Compound	Space group	System	Method	Surface formation energy [J m⁻²]
Pt7SnSi2	I4/mmm	(116) surface	r2SCAN	1.54